Calculated properties

With r2SCAN meta-GGA, we obtain for TaGa2O4 (space group No. 74) a formation energy of -1.8 eV/atom.